Computed values

Cs$_{2}$HgO$_{2}$(101) (I4/mmm) grown on PrOBr(001) (P4/nmm) was studied in r²SCAN+rVV10 with HSE06 band edges (remark: 4f levels left out), where its valence band offset (film relative to the substrate) equals 3.42 eV and its conduction band offset (film relative to the substrate) equals 1.45 eV.
AlF$_{3}$(01$\bar{1}$2) (R$\bar{3}$c) grown on Ge$_{2}$As$_{2}$Te$_{5}$(0001) (P$\bar{3}$m1) was studied in r²SCAN+rVV10 with HSE06 band edges, where its valence band offset (film relative to the substrate) equals -8.67 eV and its conduction band offset (film relative to the substrate) equals 1.63 eV.
Cs$_{2}$O(0001) (R$\bar{3}$m) grown on ScNbO$_{4}$(010) (P2/c) was studied in r²SCAN+rVV10 with HSE06 band edges, where its valence band offset (film relative to the substrate) equals 4.15 eV and its conduction band offset (film relative to the substrate) equals 1.28 eV.
Within r²SCAN+rVV10 with HSE06 band edges, CaS(100) (Fm$\bar{3}$m) grown on CaTe(100) (Fm$\bar{3}$m) is found to have a valence band offset (film relative to the substrate) of -0.989 eV and a conduction band offset (film relative to the substrate) of 0.382 eV.
Within r²SCAN+rVV10 with HSE06 band edges, C2/m As2Te3(001) on Pna21 CdP2(100) is found to have a valence band offset (film relative to the substrate) of 0.252 eV and a conduction band offset (film relative to the substrate) of -1.20 eV.
Within r²SCAN+rVV10 with HSE06 band edges, K$_{2}$MgH$_{4}$(001) (I4/mmm) grown on AlP(110) (F$\bar{4}$3m) is found to have a valence band offset (film relative to the substrate) of -0.445 eV and a conduction band offset (film relative to the substrate) of 1.89 eV.
TlInSe$_{2}$(110) (I4/mcm) grown on Bi$_{2}$O$_{2}$Se(112) (I4/mmm) was studied in r²SCAN+rVV10 with HSE06 band edges, where its valence band offset (film relative to the substrate) equals 0.877 eV and its conduction band offset (film relative to the substrate) equals 0.877 eV.
Within r²SCAN+rVV10 with HSE06 band edges, YF$_{3}$(010) (Pnma) grown on SnF$_{3}$(110) (Fm$\bar{3}$m) is found to have a valence band offset (film relative to the substrate) of -2.58 eV and a conduction band offset (film relative to the substrate) of 3.76 eV.
Ia-3 Y2O3(110) on Fm-3m Cs2SnCl6(110) was studied in r²SCAN+rVV10 with HSE06 band edges, where its valence band offset (film relative to the substrate) equals 1.68 eV and its conduction band offset (film relative to the substrate) equals 3.44 eV.
Within r²SCAN+rVV10 with HSE06 band edges, Ga$_{2}$Se$_{3}$(010) (Cc) grown on Si$_{3}$N$_{4}$(10$\bar{1}$0) (P31c) is found to have a valence band offset (film relative to the substrate) of 1.85 eV and a conduction band offset (film relative to the substrate) of -2.23 eV.
Within r²SCAN+rVV10 with HSE06 band edges, I4/mmm RbAgO(110) on P42/mnm SnO2(101) is found to have a valence band offset (film relative to the substrate) of 0.328 eV and a conduction band offset (film relative to the substrate) of 0.356 eV.
Within r²SCAN+rVV10 with HSE06 band edges, Fm-3m Mg2Si(111) on I-42d CuAlS2(110) is found to have a valence band offset (film relative to the substrate) of 1.10 eV and a conduction band offset (film relative to the substrate) of -1.50 eV.
Within r²SCAN+rVV10 with HSE06 band edges, Cm AlGa3N4(010) [wurtzite (11-20)] on I-42d CuGaSe2(103) is found to have a valence band offset (film relative to the substrate) of -1.41 eV and a conduction band offset (film relative to the substrate) of 0.958 eV.
Within r²SCAN+rVV10 with HSE06 band edges, Pmn21 Ag3PS4(110) on Pna21 MgGeN2(100) is found to have a valence band offset (film relative to the substrate) of 0.987 eV and a conduction band offset (film relative to the substrate) of -0.883 eV.
Within r²SCAN+rVV10 with HSE06 band edges, CaO$_{2}$(001) (I4/mmm) grown on ThCl$_{4}$(101) (I4$_{1}$/amd) is found to have a valence band offset (film relative to the substrate) of 1.81 eV and a conduction band offset (film relative to the substrate) of 1.84 eV.
Within r²SCAN+rVV10 with HSE06 band edges, P4/nmm BaZrN2(001) on P4mm BaTiO3(100) is found to have a valence band offset (film relative to the substrate) of 0.914 eV and a conduction band offset (film relative to the substrate) of -0.387 eV.